First-principles data

We ran DFT-HSE06 on Cu on Cd's site in zinc-blende CdTe [F-43m] (in its lowest form at each charge) (remark: not checked against measurements) and found that its relaxation volume in charge state 0 is -21.4 Å3, its minimum dE_f/dε over defect orientations for biaxial tensile strain in the (001) plane, charge state 0 is -3 meV/%, its largest (most positive or least negative) strain derivative of the formation energy among defect orientations, (001) biaxial tension, q = 0 is 57 meV/%, its dE_f/dε for uniaxial stress ∥ [110] (ε > 0 in tension, q = 0, min. over orientations) is -2 meV/% and its maximum ∂E_form/∂ε over orientations, uniaxial tension along [110] with lateral relaxation, charge state 0 is 28 meV/%.
When Fe_i in magnesium oxide (lowest-energy structure on the migration pathway) is calculated with DFT-HSE06 (remark: a rival form or path lies close; not checked against measurements), the relaxation volume in charge state 0 is 27.6 Å3.
We ran DFT-r2SCAN on the Sb_Ge-S_Ge associate in germanium (global-minimum configuration found for each charge state) and found that its relaxation volume (charge state +1, electron reservoir at the VBM) is 13.2 Å3, its relaxation volume for q = +1, E_F at the CBM is 20.6 Å3, its dE_f/dε_∥ ((001) biaxial strain, tension positive, charge state +1, E_F = E_VBM) is -77 meV/%, its minimum ∂E_form/∂ε over orientations, uniaxial tension along [110] with lateral relaxation, charge state +1, Fermi level at E_v is -77 meV/% and its upper limit over orientations of the formation energy vs. tensile strain slope, uniaxial stress along [110], charge +1, Fermi energy at the valence band edge is 2 meV/%.
When interstitial Mo in wurtzite BeO [P63mc] (in the lowest form on its migration path) is calculated with DFT-HSE06 (remark: not checked against measurements), the relaxation volume (charge state +2, electron reservoir at the VBM) is 23.6 Å3 and the relaxation volume for q = +2, E_F at the CBM is 39.6 Å3.
We ran DFT-PBEsol on Ni_i in zinc blende boron nitride (lowest-energy structure on the migration pathway) (remark: not checked against measurements) and found that its relaxation volume in charge state 0 is 14.9 Å3.
When the N_i-Nb_Hf associate in monoclinic hafnium oxide (global-minimum configuration found for each charge state) is calculated with DFT-HSE06 (remark: the pair may not be bound; not checked against measurements), the relaxation volume (charge state +3, electron reservoir at the VBM) is 1.7 Å3 and the relaxation volume for q = +3, E_F at the CBM is 1.9 Å3.
We ran DFT-r2SCAN on Al on Zn's site next to a vacancy of Zn in zinc-blende ZnS [F-43m] (in its lowest form at each charge) (remark: not checked against measurements) and found that its relaxation volume (charge state -1, electron reservoir at the VBM) is -9.0 Å3, its relaxation volume for q = -1, E_F at the CBM is -18.4 Å3, its lower bound over defect orientations of the formation energy change per unit tensile biaxial strain in the (001) plane, charge -1, Fermi level at VBM is 30 meV/%, its maximum dE_f/dε over defect orientations for biaxial tensile strain in the (001) plane, q = -1, E_F at the VBM is 38 meV/%, its minimum ∂E_form/∂ε over orientations, uniaxial tension along [110] with lateral relaxation, charge state -1, Fermi level at E_v is 13 meV/% and its upper limit over orientations of the formation energy vs. tensile strain slope, uniaxial stress along [110], charge -1, Fermi energy at the valence band edge is 20 meV/%.
When Hf_Nb in niobium is calculated with RPBE (remark: the same calculation in PBEsol missed its lab check), the V_rel is 4.1 Å3, the rate of change of formation energy with (110) in-plane biaxial tensile strain is -22 meV/% and the ∂E_form/∂ε for [100] uniaxial loading with free lateral relaxation, tensile strain positive is -12 meV/%.
We ran DFT-r2SCAN on the v_Al-O_i associate in IrAl3 [P63/mmc, No. 194] (vacancy at the 2b Wyckoff position of Al) (remark: the lattice has imaginary phonons in one or more functionals; may depend on the cell's size) and found that its defect relaxation volume (192-site supercell) is 4.2 Å3, its d_min(defect–Al) is 1.84 Å and its distance from the O defect atom to the center of the vacant site is 1.81 Å.
When the Se_Si-Pt_Si associate in silicon (global-minimum configuration found for each charge state) is calculated with DFT-r2SCAN, the relaxation volume (charge state +1, electron reservoir at the VBM) is 2.9 Å3, the relaxation volume for q = +1, E_F at the CBM is 0.1 Å3, the lower bound over defect orientations of the formation energy change per unit tensile biaxial strain in the (001) plane, charge +1, Fermi level at VBM is -70 meV/%, the maximum dE_f/dε over defect orientations for biaxial tensile strain in the (001) plane, q = +1, E_F at the VBM is 1 meV/%, the minimum ∂E_form/∂ε over orientations, uniaxial tension along [110] with lateral relaxation, charge state +1, Fermi level at E_v is -58 meV/% and the upper limit over orientations of the formation energy vs. tensile strain slope, uniaxial stress along [110], charge +1, Fermi energy at the valence band edge is 59 meV/%.
When the Mg_Si-Mg_Si associate in 4H-silicon carbide (global-minimum configuration found for each charge state) is calculated with DD-r²SCAN (remark: the spin is unsure; not checked against measurements), the relaxation volume (charge state +1, electron reservoir at the VBM) is 15.0 Å3, the relaxation volume for q = +1, E_F at the CBM is 15.5 Å3, the dE_f/dε_∥ ((001) biaxial strain, tension positive, charge state +1, E_F = E_VBM) is -426 meV/%, the minimum ∂E_form/∂ε over orientations, uniaxial tension along [100] with lateral relaxation, charge state +1, Fermi level at E_v is -173 meV/% and the upper limit over orientations of the formation energy vs. tensile strain slope, uniaxial stress along [100], charge +1, Fermi energy at the valence band edge is -164 meV/%.
When K_i in anatase (titanium dioxide) (lowest-energy structure on the migration pathway) is calculated with DFT-HSE06 (remark: not checked against measurements), the relaxation volume (charge state +1, electron reservoir at the VBM) is 17.0 Å3 and the relaxation volume for q = +1, E_F at the CBM is 16.8 Å3.
We ran DFT-HSE06 on Mg on Si's site next to Ti on Si's site in beta-Si3N4 [P63/m] (in its lowest form at each charge) (remark: not checked against measurements) and found that its relaxation volume in charge state 0 is 13.3 Å3, its slope of the defect formation energy versus biaxial strain in the (001) plane (tensile positive) for charge state 0 is -493 meV/%, its dE_f/dε for uniaxial stress ∥ [100] (ε > 0 in tension, q = 0, min. over orientations) is -241 meV/% and its maximum ∂E_form/∂ε over orientations, uniaxial tension along [100] with lateral relaxation, charge state 0 is -89 meV/%.
When Al on Zr's site next to Y on Hf's site in HfZrO4 [Pc] (an ordered alloy, in its lowest form at each charge) is calculated with DFT-r2SCAN (remark: not checked against measurements), the relaxation volume in charge state 0 is 6.5 Å3, the slope of the defect formation energy versus biaxial strain in the (001) plane (tensile positive) for charge state 0 is -77 meV/% and the dE_f/dε (uniaxial stress ∥ [100], tensile ε > 0, q = 0) is 13 meV/%.
When the Y_Hf-La_Hf associate in hafnium silicate [I41/amd, No. 141] (global-minimum configuration found for each charge state) is calculated with DD-r²SCAN (remark: not checked against measurements), the relaxation volume in charge state 0 is 27.7 Å3.
We ran DD-r²SCAN on the N_O-Hf_La associate in hexagonal lanthanum oxide (global-minimum configuration found for each charge state) (remark: not checked against measurements) and found that its relaxation volume (charge state +3, electron reservoir at the VBM) is 3.0 Å3 and its relaxation volume for q = +3, E_F at the CBM is 4.5 Å3.
We ran DFT-HSE06 on Ni on In's site in zinc-blende InP [F-43m] (in its lowest form at each charge) and found that its relaxation volume (charge state -1, electron reservoir at the VBM) is -15.5 Å3, its relaxation volume for q = -1, E_F at the CBM is -29.7 Å3, its dE_f/dε_∥ ((001) biaxial strain, tension positive, charge state -1, E_F = E_VBM) is 62 meV/%, its minimum ∂E_form/∂ε over orientations, uniaxial tension along [110] with lateral relaxation, charge state -1, Fermi level at E_v is 19 meV/% and its upper limit over orientations of the formation energy vs. tensile strain slope, uniaxial stress along [110], charge -1, Fermi energy at the valence band edge is 43 meV/%.
We ran DFT-r2SCAN on the v_Ga-Sn_In associate in CuAu-I ordered GaInAs2 [P-4m2, No. 115] (ordered phase of the alloy, minimum-energy defect configuration at each q) (remark: not checked against measurements) and found that its relaxation volume (charge state -2, electron reservoir at the VBM) is -14.3 Å3, its relaxation volume for q = -2, E_F at the CBM is -45.1 Å3, its dE_f/dε_∥ ((001) biaxial strain, tension positive, charge state -2, E_F = E_VBM) is 90 meV/%, its formation energy change per unit tensile strain under uniaxial stress along [100] (tetragonal axes), lowest value over orientations, q = -2, E_F at the valence band maximum is 43 meV/% and its upper limit over orientations of the formation energy vs. tensile strain slope, [100] uniaxial stress in the tetragonal setting, charge -2, Fermi energy at the valence band edge is 46 meV/%.
When the v_O-Zn_Cu associate in cuprous oxide [Pn-3m, No. 224] (global-minimum configuration found for each charge state) is calculated with DFT-r2SCAN (remark: not checked against measurements), the relaxation volume (charge state +1, electron reservoir at the VBM) is -17.4 Å3, the relaxation volume for q = +1, E_F at the CBM is -14.5 Å3, the dE_f/dε_∥ ((001) biaxial strain, tension positive, charge state +1, E_F = E_VBM) is 35 meV/% and the first derivative of the defect formation energy with respect to tensile strain, [110] uniaxial stress, q = +1, Fermi level pinned at the top of the valence band is 7 meV/%.
When W_Fe in bcc iron [Im-3m, No. 229] is calculated with RPBE (remark: this method missed its lab check), the V_rel is 6.6 Å3, the rate of change of formation energy with (110) in-plane biaxial tensile strain is -81 meV/% and the ∂E_form/∂ε for [100] uniaxial loading with free lateral relaxation, tensile strain positive is -22 meV/%.
We ran DFT-r2SCAN on the S_O-Fe_Ga associate in beta-gallium oxide (global-minimum configuration found for each charge state) (remark: not checked against measurements) and found that its relaxation volume (charge state +2, electron reservoir at the VBM) is 11.7 Å3 and its relaxation volume for q = +2, E_F at the CBM is 26.1 Å3.
When the Y_Zr-Y_Zr associate in monoclinic zirconia [P21/c, No. 14] (global-minimum configuration found for each charge state) is calculated with DFT-r2SCAN (remark: the pair may not be bound; not checked against measurements), the relaxation volume (charge state -2, electron reservoir at the VBM) is 15.0 Å3, the relaxation volume for q = -2, E_F at the CBM is 14.7 Å3, the dE_f/dε_∥ ((001) biaxial strain, tension positive, charge state -2, E_F = E_VBM) is -276 meV/% and the first derivative of the defect formation energy with respect to tensile strain, [100] uniaxial stress, q = -2, Fermi level pinned at the top of the valence band is -143 meV/%.
We ran DFT-r2SCAN on interstitial C next to a vacancy of La in Al2La [Fd-3m] (remark: a host atom left its site as it relaxed) and found that its defect relaxation volume (192-site supercell) is 1.6 Å3, its d_min(defect–Al) is 2.07 Å, its distance from the C defect atom to the center of the vacant site is 1.95 Å and its Q_Bader(C), defect atom is -2.82 e.
When the v_As-Zn_Ga associate in gallium arsenide (global-minimum configuration found for each charge state) is calculated with DFT-r2SCAN, the relaxation volume in charge state 0 is -10.4 Å3, the minimum dE_f/dε over defect orientations for biaxial tensile strain in the (001) plane, charge state 0 is 27 meV/%, the largest (most positive or least negative) strain derivative of the formation energy among defect orientations, (001) biaxial tension, q = 0 is 107 meV/%, the dE_f/dε for uniaxial stress ∥ [110] (ε > 0 in tension, q = 0, min. over orientations) is 4 meV/% and the maximum ∂E_form/∂ε over orientations, uniaxial tension along [110] with lateral relaxation, charge state 0 is 101 meV/%.